Computed values

r²SCAN gives a neutral Pt self-interstitial (Pt(i)) in La2Ir3PtSn4 (space group P-4m2, no. 115) (30-site supercell) a density of states within about 0.4 eV of the Fermi energy of 0.579 states/eV per atom.
r²SCAN gives a (010)-oriented surface of Y2ScAu (space group Imm2, no. 44) (12.7-Å-thick slab) a vacuum work function of 3.40 eV.